[PBEsol+D3(BJ)] CsLiSnN2 (space group P-4m2), +1% biaxial strain in the (001) plane, other dimensions held: hole effective mass (harmonic mean over directions) = 1.409 mₑ, strain energy = 1.928 meV per atom, mean biaxial stress (tension positive) = 1.581 GPa
[GGA-PBE] Pb2TiSnO6 (space group P4/mmm): hole effective mass (harmonic mean over directions) = 0.484 mₑ
[GGA-PBE] BaCaAsI (space group Pmm2), at the lattice parameters of BaCaPI (remark: doubtful): hole effective mass (harmonic mean over directions) = 1.069 mₑ
[r2SCAN+rVV10] MnCoC2O6 (space group R-3): hole effective mass (harmonic mean over directions) = 3.601 mₑ, maximum local spin moment = 4.207 μB
[GGA-PBEsol] ScLaBiFeO6 (space group R3), (0001) in-plane biaxial strain of +1.6% (remark: doubtful): hole effective mass (harmonic mean over directions) = 5.896 mₑ
[LDA (VWN)] HfZrS4 (space group P3m1): hole effective mass (harmonic mean over directions) = 0.754 mₑ
[r²SCAN] ordered GaTe0.5Se0.5 (space group R3m): hole effective mass (harmonic mean over directions) = 0.216 mₑ
[GGA-PBE] K2AuSbCl6 (space group Fm-3m): hole effective mass (harmonic mean over directions) = 0.310 mₑ
[GGA-PBE] monoclinic ZrO2, (001) in-plane biaxial strain of -1.5% (remark: doubtful): hole effective mass (harmonic mean over directions) = 3.073 mₑ
[GGA-PBE] SrMgO2 (space group Pnma): hole effective mass (harmonic mean over directions) = 1.010 mₑ
[BLYP+D3(BJ)] 15R-SiC (space group R3m), -1% biaxial strain in the (0001) plane: hole effective mass (harmonic mean over directions) = 0.755 mₑ [expt.: unstrained SiC (α, P63mc): hole mass = 1 m_e (weighted average)]
[WC] Ga2AlPAs2 (space group P3m1): hole effective mass (harmonic mean over directions) = 0.136 mₑ
[GGA-PBEsol] ordered In0.5Ga0.25Al0.25P (space group R3m), at the lattice parameters of In2GaAlAs4: hole effective mass (harmonic mean over directions) = 0.111 mₑ
[PBE+SOC] ZnCdSe2 (space group P3m1): hole effective mass (harmonic mean over directions) = 0.226 mₑ
[rSCAN] HfZr3O8 (space group Amm2), -1% biaxial strain in the (010) plane (remark: doubtful): hole effective mass (harmonic mean over directions) = 1.554 mₑ
[GGA-PBEsol] Ba2PbHfO6 (space group Fm-3m), at the lattice parameters of Ba2PbTiO6 (remark: doubtful): hole effective mass (harmonic mean over directions) = 0.660 mₑ
[GGA-PBE] ordered Sn0.5Ge0.25Si0.25O2 (space group Cmm2): hole effective mass (harmonic mean over directions) = 1.581 mₑ
[r²SCAN] Zr3SiO8 (space group P4/mmm): hole effective mass (harmonic mean over directions) = 1.054 mₑ
[GFN1-xTB (tight binding)] PbSi5C6 (space group P3m1): hole effective mass (harmonic mean over directions) = 1.496 mₑ
[r²SCAN] InLuO3 (space group R32) (remark: doubtful): hole effective mass (harmonic mean over directions) = 1.808 mₑ
[LDA] ordered PbHgS1.75Se0.25 (space group Cm) (remark: doubtful): hole effective mass (harmonic mean over directions) = 0.494 mₑ
[r²SCAN] Y3NbO7 (space group Cmmm), at 20 GPa: hole effective mass (harmonic mean over directions) = 1.471 mₑ
[r²SCAN] ordered Ge0.5Si0.5O2 (space group P21/c), +1% [010] uniaxial strain (remark: doubtful: the differences between the cells may be largely numerical noise or rounding): hole effective mass (harmonic mean over directions) = 1.311 mₑ
[PBE+D3(BJ)] In4Ga4S3Se5 (space group P3m1), +2.25% shear strain between [1-100] and [0001] (remark: doubtful): hole effective mass (harmonic mean over directions) = 0.250 mₑ